Computed values

r2SCAN with HSE06 band edges predicts that magnesium incorporated on the aluminum sublattice (Mg_Al) in ordered Ga0.25Al1.75O3 (R-3, rhombohedral) (18f site, fractional coordinates 0.0, 0.5, 0.15) (remark: further charges may be stable) has a full width at half maximum of the emission band at 300 K for electron capture at charge 0 of 0.80 eV.
DFT-r2SCAN predicts that In on Hf's site next to Sr on Hf's site in monoclinic HfO2 (P21/c) has a binding energy Eb (positive = bound) for (In_Hf-Sr_Hf)^-3 formed from In_Hf^-1 + Sr_Hf^-2 of -0.31 eV.
r2SCAN+rVV10 predicts that the (110) surface of ordered Mg0.25Hg0.75S (P-43m, cubic) (half a layer of Hg2S2 termination above MgHgS2) has a surface energy per unit area of 0.54 J/m².
DFT-r2SCAN gives the (11-1) surface of Al11GaMg17 (Cm, monoclinic) (2 Mg termination above 2 Al, Mg, 2 Mg, Mg and GaAl2) a workfunction of 3.78 eV.
r2SCAN with HSE06 band edges predicts that titanium incorporated on the tantalum sublattice (Ti_Ta) in alumotantite (aluminum orthotantalate) (remark: further charges may be stable) has a zero-phonon line energy E_ZPL for capture of an electron by the defect with charge 0 of 3.88 eV, a lattice relaxation energy for electron capture by the 0 charge state of 1.28 eV, a ⟨ħω⟩ (e⁻ capture, initial q = 0) of 62 meV, a Huang–Rhys factor (lower bound) for electron capture in the 0 charge state of 20.5, a classical barrier for nonradiative electron capture in the 0 charge state of 1.32 eV and an emission maximum assuming radiative electron capture by a center of charge 0 of 2.60 eV.
DFT-r2SCAN gives the (100) surface of ordered AlSb0.125As0.875 (F-43m, cubic) (half a layer of Al termination above 4 As, from the bulk band edges) a CBM depth below vacuum of 4.15 eV.
DFT-r2SCAN predicts that Al4O9Sr3 (P-1, triclinic) has a distance to the convex hull of 0.0 meV atom⁻¹, an E_coh of 6.13 eV atom⁻¹ and a density ρ of 3.72 g/cm³.
DFT-r2SCAN predicts that the (010) surface of Mg2N3Ta (Cmc2_1, orthorhombic) (Mg2N3Ta termination above Mg2N3Ta) has an occupied surface-state level above the bulk VBM of 0.32 eV, an unoccupied surface-state position below the conduction band edge of 1.86 eV and a mean of the two principal surface stresses (tension positive) of -0.1 N/m.
r2SCAN+rVV10 gives the (110) surface of La4As3 (I-43d) (ending in As over LaAs and, on the other side, ending in LaAs over 2 La) a surface energy γ̄ (mean of top and bottom surfaces) of 1.13 J/m² and an average tensile surface stress (τ11 + τ22)/2 of 0.2 N/m.
DFT-r2SCAN predicts that the (001) surface of AuPdY2 (P2_1/m, monoclinic) (Y termination above Au) has a surface relaxation Δz of the outer Y atoms (relative to the slab center, outward positive) of -0.20 Å.
r2SCAN+U gives Mn2GeO4 (Pnma) a nearest-neighbour Ge–O distance of 1.74 Å and a nearest-neighbour Mn–O distance of 2.13 Å.
r2SCAN+rVV10 with HSE06 band edges gives a selenium monovacancy (V_Se) in Se4SnZn2 (I-4, tetragonal) an unpaired electron count at charge +2 of 0.00, an unpaired electron count at charge +1 of 1 and an unpaired electron count at charge 0 of 0.00.
DFT-r2SCAN gives the (310) surface of MnV8 (I4/mmm, tetragonal) (half a layer of V2Mn termination above 3 V) a sphere-integrated magnetic moment of the topmost manganese atoms of 3.64 μB and a sphere-integrated magnetic moment of the topmost vanadium atoms of 1.40 μB.
DFT-r2SCAN gives the (10-11) surface of La5O13Si3 (P6_3/m, hexagonal) (half a layer of O termination above La, O, half a layer of O and LaSiO) a surface energy per unit area of 0.73 J/m².
r2SCAN with HSE06 band edges predicts that interstitial Er in KErO2 (R-3m) (in the growth that favours it most) (remark: further charges may be stable) has an energy of formation for net charge +3 with the electron chemical potential at the VBM of -4.49 eV, an energy of formation for net charge +2 with the electron chemical potential at the VBM of -0.25 eV and an energy of formation for net charge +1 with the electron chemical potential at the VBM of 4.45 eV.
DFT-HSE06 gives the (100) surface of MgS3Zn2 (Cmc2_1, orthorhombic) (ZnS termination above MgS, from the bulk band edges) an E_vac − E_VBM of 7.09 eV.